{"compound": "cubic In3AlP4", "space_group": "P-43m", "system": "In_Al^0, 32-atom cell, from the pure elements", "method": "DFT-PBEsol", "defect formation energy [eV]": 0.71}